First-principles data

r2SCAN+U gives tetragonal Ca2FeO3Cl (space group P4/nmm) a Bader partial charge averaged over Ca sites of 1.60 e, a Bader partial charge averaged over Fe sites of 1.82 e, a Bader partial charge averaged over O sites of -1.40 e and a Bader partial charge averaged over Cl sites of -0.82 e.
hybrid DFT (HSE06) gives monoclinic InPuBr4 (space group C2/c) a calculated E_gap of 2.42 eV.
DFT (r2SCAN) gives Cs2Np2(PO4)F7 (space group P21/c) a separation of the two highest valence bands in the VBM spin channel of 0.00 eV and an E_VBM − E_VBM(opposite spin) of 1.45 eV.
DFT (r2SCAN) gives rhombohedral Sc2HfFe9 (space group R-3m) a D(E_F) of 0.54 per eV per atom.